compound; space group; case; method; remark; result
AlN(0001), with NH2 on three in four of the top Al atoms and NH3 on the rest; -; reaction AcOH → C2H3O2* + H* (AcOH = acetic acid), 1.00 nm² cell; r2SCAN+rVV10; "not checked against measurements; the polar slab has an unscreened field"; E(adsorbed products) − E(separated reactants) -0.86 eV
gaseous GaMe3(CO)⁺; -; doublet, cation of: carbonyltrimethylgallium; ωB97X-D3(BJ); -; zero-point vibrational energy 3.072 eV
sapphire (alumina); -; Na incorporated on the Al sublattice, charge -2, no free-carrier scattering, 1e20 defects/cm³; PBEsol (partly with r2SCAN force constants) + T-matrix and Boltzmann transport; "the same calculation in r2SCAN missed its lab check on dopants that give free carriers; the defect's scattering is probably a little low"; "mean phonon-defect scattering rate τ⁻¹ at 2 THz from the force-constant perturbation V_K alone 0.43 ns⁻¹; mean phonon-defect scattering rate τ⁻¹ at 3 THz from the force-constant perturbation V_K alone 2.3 ns⁻¹; mean phonon-defect scattering rate τ⁻¹ at 4 THz from the force-constant perturbation V_K alone 8.6 ns⁻¹; mean phonon-defect scattering rate τ⁻¹ at 6 THz from the force-constant perturbation V_K alone 97 ns⁻¹; mean phonon-defect scattering rate τ⁻¹ at 8 THz from the force-constant perturbation V_K alone 110 ns⁻¹; mean phonon-defect scattering rate τ⁻¹ at 12 THz from the force-constant perturbation V_K alone 160 ns⁻¹"
amorphous In2O3; -; "In atom (bonded to 6 O; 3.96 Å from the defect) at an O vacancy (charge +2; the missing O was bonded to 3 In; nearest metals In at 2.5 Å, In at 2.7 Å, In at 2.8 Å, In at 2.9 Å and In at 3.6 Å)"; r2SCAN; "such values missed their lab check, which had only other elements; a learned potential made the glass"; "¹¹⁵In nuclear quadrupole coupling constant (C_Q) 175 MHz; η (EFG) 0.24"
4H-silicon carbide; -; B incorporated on the C sublattice, 4H polytype, charge +1, spin 1, on the quasi-cubic site of C, about Cs symmetry; DD-PBE0 on HSE06 geometries; the ground state is unsure; "summed spin population Σρ(B) 0.52 electrons; summed spin population Σρ(C) 1.13 electrons; summed spin population Σρ(Si) 0.34 electrons"
gas-phase reaction SiH2(CH3)2 → SiH(CH3)2 + H; -; -; a collision-limit estimate on ωB97M-V//PBE0-D3(BJ) with Lindemann falloff; not checked against measurements; log10 of an upper bound on the rate constant in s⁻¹ at 300 °C, in 100 Pa of N2 -18.8
3-atom antimony nucleus on the surface of monolayer WSe2; -; unreacted with the surface; r2SCAN+rVV10; this method missed its lab check; energy of the heaped or upright form less the flat-lying form 0.20 eV
amorphous SiO2 surface with an OH density of 4.1 nm⁻²; -; "reaction [C11H19O2]* + Mo(CO)6 → [C11H19O2]Mo(CO)5* + CO at a full inhibitor layer of 2,2,6,6-tetramethyl-3,5-heptanedione (enol) (bound by Hthd + OH* → C11H19O2* + H2O; 1.4 per nm²), less one molecule per cell,, 1.45 nm² cell, gas at 10 Pa"; transition-state theory on ωB97M-V//r2SCAN+rVV10; "not checked against measurements; from a constrained structure, not a true saddle; one patch of a glass that a learned potential made; the slab has a lower form; with estimated vibrations"; decadic logarithm of the rate coefficient in s⁻¹ for reaction out of the adsorbed state at 250 °C -13.9
conversion of adsorbed C2H4 and adsorbed oxygen into adsorbed CH2CH and adsorbed OH on Mo(110); -; -; rev-vdW-DF2; this method missed its lab check; E_TS − E_IS, with the reactants adsorbed separately as the initial state 1.43 eV
surface reaction CF3CO_ads → CF2CO_ads + F_ads on single-crystal Ru(0001); -; -; harmonic transition-state theory on optB88-vdW//rev-vdW-DF2; the same calculation in rev-vdW-DF2 missed its lab check on barriers; "log₁₀ of the forward rate constant k_f (s⁻¹) at 200 °C 5.4; log₁₀ of the forward rate constant k_f (s⁻¹) at 300 °C 6.7; log₁₀ of the forward rate constant k_f (s⁻¹) at 400 °C 7.6; log10 of the reverse rate constant in s⁻¹ at 300 °C, per site at unit coverages 2.3"
P in place of one Ru atom 1.3 Å below the Al-terminated RuAl(100) surface; -; -; r2SCAN+rVV10 on rescaled rev-vdW-DF2 geometries; "the same calculation in rev-vdW-DF2 missed its lab check on pure metals; run without spin, though it may be magnetic; metastable, as the impurity lies over 1 eV lower away from the site"; "P-on-Ru defect formation energy E_f (chemical potentials: gas-phase PH3 − 3/2 H2 for P, elemental solid for Ru) 1.63 eV; segregation energy relative to the equivalent site 4.3 Å below the surface (negative if this site is favored) 0.76 eV"
Hf0.5Zr0.5O2:Gd,Ta (3.12 and 3.12 cat%, respectively) in the monoclinic P21/c phase; -; stress-free, one quasi-random Hf15Zr15GdTaO64 cell; LDA; -; "direction-averaged clamped-strain static permittivity 18.7; minimum principal static dielectric constant (clamped, constant strain) 15.2; intermediate principal static dielectric constant at constant strain 19.5; largest principal static dielectric constant at fixed strain 21.5"
beta-silicon nitride; -; Fe incorporated on the Si sublattice, charge -2, spin 2, about Cs symmetry, nucleus: Fe with 4 N at 1.95 to 1.97 Å, part of the defect and with the most spin; r2SCAN on HSE06 geometries; -; site spin magnetisation (Voronoi-cell integration) 3.488 electrons
gas-phase reaction GeMe3(SiH3) → GeMe3 + SiH3; -; -; PBE0-D3(BJ); -; "ΔH_diss(298 K) of the bond 300.6 kJ/mol; reaction entropy change at 298 K, 1 bar 163 J/(mol K)"
amorphous Ga2O3; -; "Ga atom (bonded to 5 O; 3.34 Å from the defect) at an O vacancy (charge +2; the missing O was bonded to 4 Ga; nearest metals Ga at 2.1 Å, Ga at 2.2 Å, Ga at 2.3 Å, Ga at 2.4 Å and Ga at 3.3 Å)"; r2SCAN; "not checked against measurements; a learned potential made the glass; without the cell's charged background, about 0.2 eV higher per unit of positive charge; with the core hole its sign may differ"; "initial-state Ga 1s core-level binding energy shift relative to the Ga average in the defect-free film 0.44 eV; initial-state contribution to the Ga 1s binding energy shift, referenced to the same atom with no defect present 0.21 eV"
O2 molecule at an interstitial site in amorphous InGaZnO with an In:Ga:Zn ratio of 1:3:2; -; mean over sites beside voids, Fermi level at the conduction band minimum, against O2 gas; DD-PBE0; "a learned potential made the glass; not checked against measurements, and a related check on crystals missed; without dispersion"; "E_f (q = 0) 1.06 eV; E_f (q = -1) -0.21 eV; E_f (q = -2) -1.34 eV"
H-covered Si(100)-p(2×1) with all dimers doubly occupied (one H per dimer Si); -; "surface Si atom (bonded to H and 2 Si, and to Sn of the adsorbate; level with the adsorbate-free surface's top heavy atom) beside reacted SnCl4 (split into Cl3Sn (on Si) and Cl (on Si)), coverage 0.85 per nm²"; PBEsol ΔSCF on r2SCAN+rVV10 geometries; "its lab check passed, but had no case like this; other products may be lower"; "Si 2p3/2 binding energy (referenced to the vacuum level of the adsorbate-free surface, calibrated to one measured line) 104.48 eV; Si 2p3/2 relative binding energy (substrate line set to zero) 0.49 eV"
carbon (C); Fd-3m; Cl at a substitutional site, charge -1, spin 1, about C2v symmetry, nucleus: C with 4 C at 1.53 to 1.56 Å, 2.56 Å from the atom with the most spin, mean of 4 alike; HSE06; -; "A_iso(¹³C) 8.67 MHz; dipolar part of the ¹³C hyperfine interaction, (A∥ − A_iso)/2 0.69 MHz; site spin magnetisation (Voronoi-cell integration) 0.011 electrons; s-orbital spin population in the atom's PAW sphere 0.002 electrons; integrated p spin density inside the atomic PAW sphere 0.005 electrons"
N_O in amorphous In-Zn oxide (In:Zn = 1:2); -; at an O site originally bonded to Zn at 1.96 Å, In at 2.22 Å, In at 2.23 Å, In at 2.26 Å, Fermi level at the conduction band minimum, against ½N2 and ½O2; HSE06; "a learned potential made the glass; not checked against measurements, and a related check on crystals missed; a single hole may be bound too weakly; one site in one model"; E_f (q = 0) 4.84 eV
Se vacancy with added F near the interface of amorphous HfO2 on monolayer WSe2; -; 1.6 Å into the monolayer WSe2 from interface 1; HISS; "one site in one model; includes a wider rearrangement of the stack; its depth differs with its charge; not checked against measurements"; "passivation reaction energy (negative if exothermic) exchanging atoms with F2 molecules (Fermi level at mid-gap of monolayer WSe2) -4.50 eV; passivation reaction energy (negative if exothermic) from HF, releasing 1/2 H2 (Fermi level at mid-gap of monolayer WSe2) -1.46 eV"
clean strained Ge(001)-(2×1), ε_∥ = +1.5%; -; "reaction SiH2Cl2(g) → SiH2Cl* + Cl* (dissociative adsorption; the two halves go to facing atoms of two dimer rows) at whichever two nearby dimer atoms give the lowest path (bare Ge and bare Ge), 2.64 nm² cell"; r2SCAN+rVV10; -; "d(Si–Ge) at the TS (bond formed) 2.92 angstrom; d(Cl–Ge) at the TS (bond formed) 2.58 angstrom; d(Si–Cl) at the TS (bond cleaved) 2.19 angstrom; lower bound on ν‡ (imaginary mode, absolute value) 49 1/cm"
gaseous W(C6H6)(CO)3⁺; -; doublet, cation of: (benzene)tricarbonyltungsten; ωB97X-D3(BJ); -; "Hirshfeld atomic charge of W 0.21 e; Hirshfeld charge on the benzene ligand 0.59 e; lowest Hirshfeld charge on any carbonyl ligand 0.06 e; highest Hirshfeld charge on any carbonyl ligand 0.07 e; Hirshfeld ρ_s(W) 0.59; Hirshfeld spin population on the benzene ligand 0.13"
InGaZnO4; P2/m; interstitial O next to interstitial O, with its cations ordered, in its lowest form at each charge; HSE06; "the pair may not be bound; not checked against measurements"; "CTL (+2/0) referenced to the valence band edge, cell volume changed hydrostatically by -1.5% 0.714 eV; CTL (+2/0) referenced to the valence band edge, cell volume changed hydrostatically by +1.5% 0.823 eV; CTL (+2/0) referenced to the valence band edge, -2% in-plane biaxial strain on (001) 0.927 eV; CTL (+2/0) referenced to the valence band edge, +2% in-plane biaxial strain on (001) 0.639 eV; (+2/0) charge transition level above the VBM at -1% strain under uniaxial stress along [100] 0.788 eV; (+2/0) charge transition level above the VBM at +1% strain under uniaxial stress along [100] 0.753 eV"
gas-phase ion-pair formation e⁻ + CoCp(CNMe) → CoCp⁺ + CNMe⁻ (as loosely held pieces) + e⁻; -; CNMe: methyl isocyanide; r2SCAN-D4//ωB97X-D3(BJ); not checked against measurements; thermochemical threshold E_th(0 K) 9.35 eV